DFT results

Gd2WO6 (I-42m) | DFT-HSE06 | calculated band gap: 5.2 eV